DFT results

r²SCAN+U run on triclinic CaFe2(CO3)4 (P-1, triclinic) finished: formation energy = -1.80 eV per atom
r²SCAN run on SrMoFe (P4/nmm) (remark: the magnetic order is undecided) finished: magnetic moment per atom = 0.95 μB/atom
r²SCAN+rVV10 run on rhombohedral Pd3Sn2Se2 (palladium tin selenide) (R-3m, rhombohedral) finished: cell volume per atom = 20.0 Å3/atom
r²SCAN+U run on monoclinic CuB2O4 (Pc, monoclinic) finished: shear modulus = 114 GPa, Young's modulus (Y) = 286 GPa